Computed values

At the RPBE level, Zr5Sb3N in P6_3/mcm shows an adsorption energy of H by RPBE of -0.884 eV.
According to RPBE, the (100) surface of Ca3InO in Pm-3m has an adsorption energy of H by RPBE of -0.61 eV.